Calculations on Ti4CP2N (#164) with DFT-PBEsol yield a lowest optical phonon at the zone centre (negative if imaginary) of 163.2 cm⁻¹.
With DFT-PBEsol, we obtain for TiPd3Zn2 (P4/mmm) a lowest optical phonon at the zone centre (negative if imaginary) of 85.72 cm⁻¹.
With DFT-PBEsol, we obtain for Ca3ZnAl3Ge2 (P-62m) a lowest optical phonon at the zone centre (negative if imaginary) of 113.3 cm⁻¹.
With DFT-PBEsol, we obtain for CuCs2BrCl6 (#139) a lowest optical phonon at the zone centre (negative if imaginary) of 34.87 cm⁻¹.
Calculations on Au3Mn (#139) with PET-OMat-S (machine-learned potential) yield a lowest optical phonon at the zone centre (negative if imaginary) of 71.25 cm⁻¹.
With DFT-PBEsol, we obtain for Sn3InIr2Ca2 (#8) a lowest optical phonon at the zone centre (negative if imaginary) of 75.72 cm⁻¹.
With DFT-PBEsol, we obtain for Na4TlI5 (Immm) a lowest optical phonon at the zone centre (negative if imaginary) of 24.04 cm⁻¹.
With DFT-r2SCAN, we obtain for Ni2V4P3 (#38) a lowest optical phonon at the zone centre (negative if imaginary) of 141.2 cm⁻¹.
Calculations on MgLaCu2Al (I-4m2) with DFT-PBEsol yield a lowest optical phonon at the zone centre (negative if imaginary) of 104.7 cm⁻¹.
Calculations on Ag3AuBa3 (#12) with SevenNet-0 (machine-learned potential) yield a lowest optical phonon at the zone centre (negative if imaginary) of 25.07 cm⁻¹.
With DFT-PBEsol, we obtain for HfPTe (Immm) a lowest optical phonon at the zone centre (negative if imaginary) of 88.51 cm⁻¹.
With DFT-PBEsol, we obtain for Cd4AsSe2I (I-42m) a lowest optical phonon at the zone centre (negative if imaginary) of 34.98 cm⁻¹.
With DFT-PBEsol, we obtain for Ca2Zn3Ge (Pmc21) a lowest optical phonon at the zone centre (negative if imaginary) of 62.88 cm⁻¹.
With DFT-PBEsol, we obtain for ordered Hg0.75Zn0.25Te (#121) a lowest optical phonon at the zone centre (negative if imaginary) of 22.92 cm⁻¹.
With rVV10, we obtain for Hf2PtSe4Te2 (Cm) a lowest optical phonon at the zone centre (negative if imaginary) of 11.42 cm⁻¹.
With MACE-MPA-0 (machine-learned potential), we obtain for Fe4YAs2 (#136) a lowest optical phonon at the zone centre (negative if imaginary) of 69.11 cm⁻¹.
With EAM (force field), we obtain for PtAu4Cu5 (P4/mmm) a lowest optical phonon at the zone centre (negative if imaginary) of 33.87 cm⁻¹.
With PET-MAD-S 1.6 (machine-learned potential), we obtain for Ti5Sb (#65) a lowest optical phonon at the zone centre (negative if imaginary) of 140.8 cm⁻¹.
Calculations on Ca3RhCu (Pmmn) with DFT-PBEsol yield a lowest optical phonon at the zone centre (negative if imaginary) of 40.20 cm⁻¹.
With MACE-MPA-0 (machine-learned potential), we obtain for La2RuFeSi4 (Amm2) a lowest optical phonon at the zone centre (negative if imaginary) of 91.03 cm⁻¹.
Calculations on SnAu8 (#139) with PET-OMat-S (machine-learned potential) yield a lowest optical phonon at the zone centre (negative if imaginary) of 34.55 cm⁻¹.
Calculations on La2NTe (#129) with MACE-MPA-0 (machine-learned potential) yield a lowest optical phonon at the zone centre (negative if imaginary) of 42.59 cm⁻¹.
With PET-MAD-S 1.6 (machine-learned potential), we obtain for BaY4In5 (P4/mmm) a lowest optical phonon at the zone centre (negative if imaginary) of 38.90 cm⁻¹.
Calculations on Cu2SrSiS4 (#121) with DFT-PBEsol yield a lowest optical phonon at the zone centre (negative if imaginary) of 60.70 cm⁻¹.